Computed values

Calculations on MgSrC4 (C2/m) with HSE06 yield a ρ of 2.853 g/cm3, a mean nearest-neighbour distance of 1.649 Å, a lattice parameter along the a axis of 13.69 Å, a unit-cell parameter b of 3.831 Å, a unit-cell edge length c of 7.200 Å and a conventional-cell β of 99.49 degrees.
With HSE06, we obtain for a neutral native Mg interstitial in In3RhMg2 (Pmma) (24 atoms per supercell) an electronic density of states near the Fermi level (within about 0.4 eV) of 0.232 states/eV per atom.
With HSE06, we obtain for a neutral native vanadium interstitial in ordered Zr1.5Ti1.5V2Si3 (Amm2) (32-atom supercell, elemental reference states) (remark: doubtful: it includes the strain energy of another functional's geometry) a defect formation energy of 2.33 eV.
Calculations on neutral antisite Ge on the Sn sublattice (site 4 of 7) in ordered Sn0.4375Ge0.5625 (P1) (32 atoms per supercell) with r²SCAN0 yield a calculated E_gap (HOMO-LUMO) of 0.000 eV.
With SevenNet-0 (machine-learned potential), we obtain for Ag2RhZr(100) surface (I4/mmm) (d_slab = 5.7 Å) an E_surf of 1.50 J/m^2.
Calculations on the (100) surface of InGaPSb (Pmm2) (14.7 Å film) with SOGGA yield a valence band maximum below the vacuum level of 4.38 eV.
With MACE-MPA-0 (machine-learned potential), we obtain for BaSnZnSb2 (Cmc21) a formation energy of -0.44 eV/atom.
With HSE06, we obtain for neutral Cu in an interstitial position in InK3Cl6 (R-3) (30 atoms per supercell) a calculated width of the largest electronic gap close to E_F of 2.000 eV, a calculated E_gap (HOMO-LUMO) of 1.212 eV, a total magnetization of the cell of 1 Bohr magnetons and a maximum local spin moment of 0.248 Bohr magnetons.
With v2-sregTM, we obtain for CrW (Pm-3m) a calculated bandgap energy of 0.00 eV.
Calculations on MoW4Ta (P2_1/m) with MS-PBEl (remark: doubtful: it includes the strain energy of another functional's geometry) yield a formation energy of -0.08 eV/atom.
With GW (G0W0 from PBEsol), we obtain for the (010) surface of In2GaP2Sb (Cm) (4.2 Å film) a calculated bandgap energy of 2.73 eV.
Calculations on neutral N in an interstitial position in Al4Ti2Y (I4/mmm) (28-atom supercell, elemental reference states) with HSE06 (remark: doubtful: it includes the strain energy of another functional's geometry) yield a defect formation energy of -1.78 eV.
With rVV10, we obtain for InGeTe (R-3m) (remark: without LO-TO splitting) a maximum zone-center phonon frequency (no LO-TO splitting) of 233 cm-1.
With SevenNet-l3i5 (machine-learned potential), we obtain for neutral Li in an interstitial position in ordered In0.75Al0.25N (Pmm2) (32-atom supercell, elemental reference states) a defect formation energy of -0.17 eV.
With AM05, we obtain for substitutional In on the Sn site in Sn2CaS3 (I4/mmm) (site fraction 1/10) a calculated E_gap (HOMO-LUMO) of 0.000 eV.
Calculations on a (100) thin film of InPd2Ti2 (ca. 11 Å thick, in the ordered crystal's own setting, outermost Pd sites occupied by Ag) with PBEsol yield a mean nearest-neighbour distance of 2.669 Å, a vertical height h between the lowest and highest atoms of 9.601 Å and a nearest-neighbor distance between a substituted site and the rest of the film of 2.750 Å.
Calculations on neutral antisite S on the Se sublattice (site 3 of 3) in ordered GaSe0.375S0.625 (P3m1) (48-atom supercell, elemental reference states) with MACE-MPA-0+D3(BJ) (machine-learned potential) yield a defect formation energy of -0.37 eV.
With optB86b-vdW, we obtain for neutral antisite La on the Au sublattice (site 1 of 3) in GaAu4La2Si3 (P-4m2) (30-atom supercell, elemental reference states) (remark: doubtful: it includes the strain energy of another functional's geometry) a defect formation energy of 1.54 eV.
Calculations on substitutional Ir on the In site in D022 InPd3 (site fraction 1/8) with r2SCAN yield an energy of substitution of 2.89 eV.
With TM, we obtain for substitutional Bi on the S site (5-fold site) in AgLaBaS3 (Cmcm) (site fraction 1/18) a total magnetization of the cell of 1 Bohr magnetons and a maximum local spin moment of 0.308 Bohr magnetons.
Calculations on ordered AlP0.8As0.2 (Cm) with r²SCAN+D4 yield a calculated bandgap energy of 1.82 eV.
With vdW-DF-cx, we obtain for TiZrHfSe6 (P312) (remark: doubtful: it includes the strain energy of another functional's geometry) a formation energy of -1.33 eV/atom.
With r2SCAN, we obtain for neutral antisite Si on the Ru sublattice (site 1 of 3) in Ru3Ta2Si2 (R3m) (28-atom supercell, elemental reference states) a defect formation energy of 4.13 eV.
Calculations on substitutional Hf on the Mo site in wolframite-type MoNiO4 (site fraction 1/4) with PBEsol (remark: not the ground state) yield a total magnetization of the cell of 6 Bohr magnetons and a maximum local spin moment of 1.289 Bohr magnetons.